{"compound": "Cu3GeS4", "space_group": "P-43m", "method": "r²SCAN+rVV10", "density [g/cm³]": 4.58, "energy above competing phases [meV/atom]": 7, "cohesive energy [eV/atom]": 4.02, "states at Fermi level [per eV per atom]": 0.60}
{"compound": "discandium trisulfide (Sc2S3)", "space_group": "Fddd, orthorhombic", "system": "temperature: 300", "method": "Boltzmann equation in PET-MAD, on a structure that the potential relaxed and DFT didn't", "mean lattice thermal conductivity at 300 K by the Boltzmann equation in a learned potential [W/(m K)]": 5.50, "lattice thermal conductivity in its best direction at 300 K by the Boltzmann equation in a learned potential [W/(m K)]": 5.95, "lattice thermal conductivity in its worst direction at 300 K by the Boltzmann equation in a learned potential [W/(m K)]": 4.91, "ratio of the best direction's lattice thermal conductivity to the worst's at 300 K by the Boltzmann equation in a learned potential": 1.21, "mean lattice thermal conductivity with one isotope of each element at 300 K by the Boltzmann equation in a learned potential [W/(m K)]": 5.52, "mean width of the phonons, as a share of their frequency, at 300 K by the Boltzmann equation in a learned potential [%]": 1.08}
{"compound": "ordered Ga0.5Al0.5N", "space_group": "Pna2_1, orthorhombic", "method": "r2SCAN", "volume [Å³ per atom]": 10.9}
{"compound": "Ti3GeO8", "space_group": "P-4m2, tetragonal", "system": "gap: G0W0", "method": "the Bethe-Salpeter equation (on r²SCAN's bands, from G0W0's gap)", "calculated photon energy of the first bright exciton (counted from G0W0's gap) [eV]": 4.17}
{"compound": "InCsSb4", "space_group": "C2, monoclinic", "system": "temperature: 300", "method": "Boltzmann equation in r²SCAN+rVV10", "mean lattice thermal conductivity at 300 K by the Boltzmann equation in r2SCAN [W/(m K)]": 0.84, "lattice thermal conductivity in its worst direction at 300 K by the Boltzmann equation in r2SCAN [W/(m K)]": 0.40, "ratio of the best direction's lattice thermal conductivity to the worst's at 300 K by the Boltzmann equation in r2SCAN": 3.26, "mean width of the phonons, as a share of their frequency, at 300 K by the Boltzmann equation in r2SCAN [%]": 2.10, "share of the lattice thermal conductivity that is tunnelling between modes at 300 K by the Boltzmann equation in r2SCAN [%]": 4.00}
{"compound": "TcTaSi", "space_group": "Ima2, orthorhombic", "method": "r2SCAN", "density [g/cm³]": 11.51, "energy above competing phases [meV/atom]": -70, "cohesive energy [eV/atom]": 6.96, "states at Fermi level [per eV per atom]": 0.31}
{"compound": "CsWOF6", "space_group": "Cm", "system": "(11-2) surface", "method": "r²SCAN+rVV10", "surface energy [J/m²]": 0.17}
{"compound": "C-type scandium sesquioxide", "system": "temperature: 300", "measured": "thermal conductivity 16.5 W/(m K) (bixbyite, 303 K, undoped)", "method": "r2SCAN", "lattice thermal conductivity in its best direction at 300 K by the Boltzmann equation in r2SCAN [W/(m K)]": 14.22, "mean lattice thermal conductivity with one isotope of each element at 300 K by the Boltzmann equation in r2SCAN [W/(m K)]": 14.25, "share of the heat-carrying phonons' scattering that is by four-phonon collisions at 300 K by the Boltzmann equation in r2SCAN [%]": 2.2, "free path beyond which half of the heat is carried at 300 K by the Boltzmann equation in r2SCAN [nm]": 76.9, "lattice thermal conductivity along a at 300 K by the Boltzmann equation in r2SCAN [W/(m K)]": 14.22, "lattice thermal conductivity along b at 300 K by the Boltzmann equation in r2SCAN [W/(m K)]": 14.22}